Computed values

With HSE, we obtain for W on Si's site near the interface of pseudomorphic Si0.75Ge0.25 on Si(001) (2.0 Å into the Si from interface 1, at a site bonded to 4 Si) (remark: one site in one model; this method missed its lab check) an isotropic W-183 hyperfine coupling constant of the atom with the largest spin density, charge state -1 of -29.1 MHz.